Calculated properties

Within rev-vdW-DF2, an ordered monolayer of the phosphonic acid C10H6F17O3P (R-PO(OH)2 → RPO3H* + ½ H2, R = 1H,1H,2H,2H-perfluorodecyl) on clean (100) facet of TiN (surface density 2.8 molecules per nm², 1 in each cell) is found to have a number of tail bonds in the gauche conformation of 0 per cell, an average number of bonds between adsorbate and surface, Nb of 2 per molecule and a mean molecule–substrate oxygen–titanium bond distance of 2.10 Å.
An ordered monolayer of the sulfonic acid C12H26O3S (R-SO3H → RSO3* + H*, R = dodecyl, H* on a surface anion) on bare (001) surface of the monoclinic polymorph of WO3 (surface density 1.84 molecules per nm², 1 in each cell) was studied in rev-vdW-DF2 (remark: protons moved, so the layer isn't quite the equation's product), where its number of tail bonds in the gauche conformation equals 0 per cell, its average number of bonds between adsorbate and surface, Nb equals 1 per molecule and its adsorbate–surface O–W bond length equals 2.26 Å.